Computed values

compound; system; theory; remark; result
ethyl mercaptan (C2H5SH) on a bare (110)-oriented GaP substrate; coverage 0.80 per nm², intact; rev-vdW-DF2//r2SCAN+rVV10; the same calculation in r2SCAN+rVV10 missed its lab check; adsorption energy, defined as E(adsorbate/surface) − E(surface) − E(free adsorbate) -1.01 eV
4H-SiC (P63mc) with Tl on 2.78% of the C sites (1.3×10²¹ cm⁻³); periodic array of neutral dopants, site beside 4 Si (hexagonal), at the undoped r2SCAN lattice, site symmetry 3m, no spin-orbit coupling; r2SCAN; "not checked against measurements; another form is close in energy, and other methods may prefer it"; "theoretical ε̄_p(min) − E_V of the in-gap Tl p level, minority spin 1.67 eV; theoretical minimum energy of the minority-spin Tl p impurity band in the band gap, measured from the valence-band edge 1.16 eV; theoretical top of the minority-spin-channel Tl p defect band in the gap, referenced to the VBM 2.40 eV; fractional occupation of the minority-spin Tl p level within the gap 75 %; fraction of the minority-spin Tl p in-gap state localized on Tl 31 %"
non-crystalline Al2SiO5; reaction Al-O + H2 → Al-H + H-O of one molecule with one Al-O bond, at one 1.76 Å bond picked as typical, with the attacked Al bonded to 4 O, and the leaving O to 3 Al at angles of 114° and 128° to the bond; PBE0-D3(BJ) on r2SCAN+rVV10 geometries; "a learned potential made the glass; the attacked bond doesn't fully break; a higher saddle may lie on the way"; theoretical Γ-point band gap of the cell at the transition state 6.13 eV
gas-phase addition MoO2(acac)2 + BCl3 → MoO(BCl2O)(acac)2Cl; acac: acetylacetonate; transition-state theory with Eckart tunneling on ωB97M-V//ωB97X-D3(BJ); "not checked against measurements; overstated, as the saddle lies below the reactants; may be far slower at low pressure"; "log10 k_HPL at 100 °C (k in cm³/molecule/s) -15.4; log10 k_HPL at 200 °C (k in cm³/molecule/s) -15.6; log10 k_HPL at 300 °C (k in cm³/molecule/s) -15.7; log10 k_HPL at 400 °C (k in cm³/molecule/s) -15.7"
adsorbed NH3 on Si-terminated TaSi2(10-12) carrying 7.9 pre-adsorbed N per nm²; 1.53 nm² cell; rev-vdW-DF2; "the surface itself rearranges; the search may have missed a lower arrangement of the layer; may include a further rebuilding of the surface"; "d_min(N–Si), adsorbate N to surface Si 1.89 angstrom; maximum N-H bond length within the adsorbate 1.09 angstrom"
monoclinic ZrO2; N–N complex (N_O–N_O), charge +1, spin 1/2, on the O site with 3 Zr at a mean 2.09 Å and the O site with 3 Zr at a mean 2.09 Å, about C1 symmetry, nucleus: Zr with 6 O at 2.09 to 2.27 Å and 1 N at 2.22 Å, 3.03 Å from the atom with the most spin; r2SCAN on HSE06 geometries; "the isotropic part lacks core polarization; in a test radical the isotropic part was over 25% off the all-electron value"; anisotropic component (A∥ − A_iso)/2 of the ⁹¹Zr hyperfine tensor -5.94 MHz
cobalt interstitial in amorphous Ga2O3; charge +3, Fermi level at mid-gap, mean over cells' lowest sites; HSE06 on r2SCAN geometries; "not checked against measurements; a learned potential made the glass"; solution energy relative to a free Co atom -5.13 eV
gaseous CF2ClBr; name: bromochlorodifluoromethane; binary-encounter-Bethe (BEB) theory on Hartree-Fock orbitals with an ωB97M-V threshold; this method missed its lab check; total electron-impact ionization cross section at the peak 9.53 Å²